Task: estimate the r²SCAN+rVV10 result for AlCl3 on an isolated monolayer of WS2 (coverage 0.72 per nm², intact).
Answer: shortest bond from adsorbate Al to surface S 2.58 Å and largest change in Al-Cl bond length on adsorption 0.028 Å